Task: estimate the r²SCAN on HSE06 geometries result for the In–Ti complex (In_Hf–Ti_Hf) in baddeleyite-type hafnium oxide (charge 0, spin 1/2, about C1 symmetry, nucleus: Hf with 7 O at 2.04 to 2.21 Å, 2.21 Å from the atom with the most spin) (remark: a lower, rearranged state exists).
Answer: ∫(ρ↑ − ρ↓) dV over the atom's Voronoi cell -0.012 electrons

Task: estimate the ωB97M-V/SMD//B3LYP-D4 result for aqueous-phase Si–C bond cleavage by H2O in SiF3-CH(SiH3)2 (SiC or SiCO cluster model) (microsolvated by 3 additional waters, in pure water, associative channel) (remark: this method missed its lab check; a structure keeps a stray imaginary mode).
Answer: ΔG(separated reactants → product complex) at 25 °C -56.7 kJ mol⁻¹

Task: estimate the rev-vdW-DF2 result for the band of the O-H stretch of weakly hydrogen-bonded OH bonded to Si (the lower in wavenumber of 2 such; one mode per cell) at the reacting site after the step O-SiMe3* + MoO2Cl2 → O-MoO2Cl* + SiMe3Cl (earlier: SiMe3(NMe2) binds at O-H and loses NMe2 as HNMe2) on OH-terminated α-cristobalite SiO2(101) with 4.9 single Si-OH groups per nm² (1.6 nm² per periodic cell) (remark: the product may have lower forms).
Answer: average length of the bonds undergoing the stretching vibration 0.977 angstrom

Q: What does r²SCAN give for the N–P complex (N_O–P_Si) in zircon-type ZrSiO4 (charge -2, atom: P with 1 N at 1.57 Å, 2 O at 1.63 Å and 1 Si at 2.30 Å, part of the defect)?
A: The net Bader charge on P in the ground state is 2.21 e.

Task: estimate the HSE06 on r²SCAN geometries result for tungsten on the silicon sublattice at the Si core of a basal 30° Shockley partial in silicon carbide (SiC) in P63mc (4H polytype, Burgers vector 1/3⟨1-100⟩, line along ⟨11-20⟩, glide plane (0001), core structure: glide set, with its core atoms paired along the line, one defect per 12.3 Å of line) (remark: not checked against measurements).
Answer: ground-state charge of the core-segregated defect with EF at the middle of the band gap 1 e, stable q (bulk site, EF − EV = Eg/2) 1 e, charge transition level ε(+2/+1) at the dislocation core, relative to the bulk VBM 0.78 eV, charge transition level ε(+1/0) at the dislocation core, relative to the bulk VBM 1.75 eV, Fermi level above the bulk VBM at which the defect in the bulk changes between charge states +2 and +1 1.03 eV and Fermi level above the bulk VBM at which the defect in the bulk changes between charge states +1 and 0 1.69 eV

Q: What does HISS give for Si on Ga's site with added H near the interface of Si3N4 on the polar faces of GaN (depth 5.9 Å in the GaN, Ga-polar (0001) face against Si3N4, interface 1) (remark: one site in one model; not checked against measurements)?
A: The E_bind(H) (isolated-atom reference, exothermic positive, EF = E_CBM of GaN) is 1.48 eV.

Q: What does rev-vdW-DF2//r²SCAN+rVV10 give for the reaction H* + H* → H2(g) (recombinative desorption) at two bonded surface atoms (Ga-H and As-H) on otherwise clean In0.5Ga0.5As(110) (1.46 nm² cell) (remark: r2SCAN+rVV10 missed its lab check on barriers; a higher saddle may lie on the way; one random arrangement of the alloy)?
A: The activation energy barrier (Ea) is 1.21 eV and the Ea,rev (from adsorbed products) is 1.35 eV.

Task: estimate the DD-PBE0 on HSE06 geometries result for the vacancy–H complex (V_Al–H_i) in theta-alumina (charge -1, spin 1/2, on the Al site with 4 O at a mean 1.77 Å, about Cs symmetry, nucleus: Al with 6 O at 1.85 to 2.04 Å, 1.89 Å from the atom with the most spin, mean of 2 alike).
Answer: ²⁷Al CQ 3.47 MHz and ∫(ρ↑ − ρ↓) dV over the atom's Voronoi cell -0.005 electrons

Task: estimate the PBEsol ΔSCF on r²SCAN+rVV10 geometries result for a Hf atom (in C14H20HfO; bonded to O, H and 7 C, and to Mo of the surface) of reacted Hf(MeCp)2Me(OMe) (rearranged) on bare Mo(110) (coverage 0.65 per nm²) (remark: not checked against measurements; other products may be lower; less sure for a transition metal in a compound).
Answer: core-level Hf 4f7/2 binding-energy shift (relative to Hf bonded to O and 11 C in gaseous Hf(MeCp)2Me(OMe), after adding the adsorbate-free surface's work function) -0.73 eV

Q: What does TASK give for N replacing O, with added H, close to the interface of the a-SiO2/a-InGaZnO4 heterostructure, model no. 2 (d_int = 3.5 Å (in a-InGaZnO4, from interface #2)) (remark: one site in one model; one charge is only metastable; the glass itself may hold the carrier; the passivant doesn't stay bonded at the defect; includes a wider rearrangement of the stack; the same calculation in HSE06 missed its lab check)?
A: The +2/+1 trap level above the valence band edge of amorphous InGaZnO4 is -0.77 eV.

Task: estimate the result of a mean-field microkinetic model on r²SCAN+rVV10//rev-vdW-DF2 (worse than guessing on published processes) for ZrF4/SiHCl3/H2 thermal ALD of ZrSi2 on the Si-terminated ZrSi2(021) surface (axes c < a < b) (doses: 10 Pa for 2 s then 100 Pa for 10 s then 100 Pa for 10 s, with 5 s purges) (remark: this model missed its lab check; some by-products' volatility is assumed; saturation is unsure, as dense layers rebuild the surface; no growth of ZrSi2, with solid ZrCl3 favoured; that may be false, as this functional puts deposition too far uphill).
Answer: net Si deposition per ALD cycle at 200 °C 0.00 atoms/nm² and net Zr deposition per ALD cycle at 200 °C 0.00 atoms/nm²

Task: estimate the binary-encounter-Bethe (BEB) theory on G0W0 levels//ωB97X-D3(BJ) result for gaseous Mo(dmae) (name: (2-dimethylaminoethoxo)molybdenum) (remark: not checked against measurements).
Answer: total electron ionization (EI) cross-section maximum 23.1 Å² and electron energy E_max at peak ionization cross section 72 eV

Task: estimate the PBEsol on HSE06 geometries result for Ca on Ga's site in wurtzite GaN in P63mc (charge +1, spin 1, about Cs symmetry, nucleus: Ga with 4 N at 1.93 to 1.95 Å, 4.68 Å from the atom with the most spin, mean of 2 alike) (remark: the isotropic part lacks core polarization).
Answer: isotropic hf interaction constant a of ⁶⁹Ga -7.26 MHz and b(⁶⁹Ga) (axial hf term, A∥ = a + 2b) 1.32 MHz

Task: estimate the LAK on r²SCAN geometries result for an O atom (bonded to 2 In and 2 Ga; 3.87 Å from the defect) at an O vacancy holding one H (charge -1; as H on metal; the missing O was bonded to 3 In and 1 Ga; nearest metals Ga at 1.5 Å, In at 2.4 Å, In at 2.4 Å, In at 2.5 Å and Ga at 3.6 Å) in non-crystalline In-Ga oxide of metal composition In:Ga = 1:1 (remark: such values missed their lab check; a learned potential made the glass; it may ionize in a larger cell; metals trap two of the electrons, and in HSE06 such forms are almost never as stable as charge +1).
Answer: ¹⁷O quadrupole coupling constant (C_Q) 3.94 MHz

Q: What does rev-vdW-DF2 give for the reaction CH3CHOH* → CH3CHO* + H* on Ni(111) (remark: this method missed its lab check)?
A: The forward barrier Ea,fwd, referenced to the adsorbed reactant is 0.66 eV.

Q: What does PBEsol on r²SCAN+rVV10 geometries give for Ruddlesden-Popper-type Ba5Ti4O13 (stress-free, space group Fmm2, the ideal Ruddlesden-Popper cell's axes a ≤ b) (remark: not checked against measurements)?
A: The mean Ba Born charge Z* parallel to a is 2.77 e, the mean Born effective charge Z*bb of Ba is 2.77 e, the ⟨Z*cc⟩ of Ba is 2.82 e, the mean Ti Born charge Z* parallel to a is 6.12 e, the mean Born effective charge Z*bb of Ti is 6.12 e and the ⟨Z*cc⟩ of Ti is 6.10 e.

Q: What does PBEsol ΔSCF on r²SCAN+rVV10 geometries give for a surface Zn atom (bonded to 3 S, and to N of the adsorbate; 0.2 Å below the adsorbate-free surface's top heavy atom) beside intact adsorbed pyridine on bare zinc-blende ZnS(110) (0.82 nm⁻² coverage) (remark: its lab check passed, but had no case like this; its calibration, in a metal, may not carry over)?
A: The EB(Zn 2p3/2) (adsorbate-free surface E_vac = 0, calibrated to one experimental line) is 1026.97 eV.

Task: estimate the r²SCAN+rVV10 result for polar orthorhombic (Pca21) ZrO2 with Nd on 6.25% of the cation sites and compensating vacancies on 1.56% of the O sites (clamped to the polar phase's (001) plane at -2% biaxial strain, in its own lowest orientation, one quasi-random Zr30Nd2O63 cell).
Answer: effective number of nearest neighbors of Nd 6.4, mean bond length of neodymium atoms 2.350 angstrom, effective number of nearest neighbors of Zr 6.6, mean bond length of zirconium atoms 2.142 angstrom, effective number of nearest neighbors of O 3.3 and mean bond length of oxygen atoms 2.146 angstrom

Task: estimate the GGA-PBEsol result for perovskite-type KTaO3 ((111) film, +2% equibiaxial in-plane strain, Cm phase, pseudocubic axes labelled so that a ≤ b ≤ c) (remark: not checked against measurements; functionals disagree on how polar it is; the cell is polar, so this may be a frozen ferroelectric's response; the soft mode is very sensitive to the pseudopotentials).
Answer: P_ion (formal charges) 12.2 μC cm⁻²

Task: estimate the r²SCAN ΔSCF on r²SCAN+rVV10 geometries result for a Cl atom (bonded to Mo; one of 2 alike) of intact adsorbed MoO2Cl2 on AlN(10-10), with one OH on each top Al and one H on each top N (coverage 1.08 per nm²) (remark: not checked against measurements; the surface is metastable, as it has a lower form).
Answer: chemical shift ΔEb of the chlorine 2p3/2 binding energy relative to chlorine bonded to molybdenum in MoO2Cl2 vapour -3.07 eV, Cl 2p3/2 BE shift, initial-state part (reference: Cl bonded to Mo in gas-phase MoO2Cl2) -1.95 eV and final-state relaxation contribution to the Cl 2p3/2 chemical shift from chlorine bonded to molybdenum in the free MoO2Cl2 molecule -1.12 eV

Task: estimate the PBEsol on rescaled r²SCAN geometries result for S in an interstitial position in cobalt monosilicide (CoSi) in P213 (p(H2S) = p(H2) = 1 bar, assuming no compound formation) (remark: not checked against measurements; the small cell strains the interstitial, raising its energy).
Answer: base-10 logarithm of the solid solubility of sulfur at 100 °C in atoms per matrix atom -92.6, base-10 logarithm of the solid solubility of sulfur at 400 °C in atoms per matrix atom -52.6 and base-10 logarithm of the solid solubility of sulfur at 800 °C in atoms per matrix atom -33.9

Task: estimate the r²SCAN+rVV10 result for Bi/Li-substituted SrHfO3 in the perovskite structure (1 Sr-site Bi and 1 Sr-site Li per 8 f.u.) (Pm-symmetry configuration, lowest in energy of those found, stress σ = 0) (remark: not checked against measurements).
Answer: fractional contribution of oxygen to the valence band edge 0.86, fractional contribution of bismuth to the valence band edge 0.10, relative contribution of Hf orbitals to the CB edge 0.80, relative contribution of Sr orbitals to the CB edge 0.12 and relative contribution of O orbitals to the CB edge 0.07

Task: estimate the r²SCAN with HSE06 band edges result for interstitial Ti in cubic La2O3 in Ia-3 (remark: a lower state may be missing; less sure for a partly filled d or f shell; r2SCAN misplaces the host's 4f levels; an unsure finite-size correction; the host's gap may be too narrow).
Answer: (4+/3+) CTL above the VBM 3.04 eV and (4+/3+) CTL below the CBM 1.88 eV

Task: estimate the HSE result for the H–O complex (H_i–O_i) in c-indium oxide (total magnetic moment 1 μB for q = 0 and 0 μB for q = -1) (remark: one charge is never the lowest (negative U); such barriers missed their lab check, and real ones can be far lower).
Answer: classical electron capture barrier at charge 0 from the configuration coordinate diagram 0.02 eV and Marcus barrier for electron capture in charge state 0 0.01 eV